DFT (PBEsol) gives Pd3PtAl3Ge (R3) (-0.8% biaxial strain in the (0001) plane) a strain perpendicular to the (0001) plane of 0.776 %.

PBE+D3 gives potassium disilicate (K₂Si₂O₅) (I4₁/a) (under biaxial strain of +2% in the (110) plane) (remark: doubtful) a harmonic mean of the directional hole effective masses of 4.149 m_0.

MACE-MPA-0 (machine-learned potential) predicts that Cd₃HgTe₄ (R3m) has a mean atomic volume of 36.9 Å3/atom.

LAK predicts that VPd3 (I4/mmm) (on the lattice of MnPd3) has an electronic DOS in a window of about ±0.2 eV centered on the Fermi energy of 0.673 states/eV per atom, a spin polarisation near the Fermi level of 31.05 % and a largest local magnetic moment (spin contribution) of 1.925 Bohr magnetons.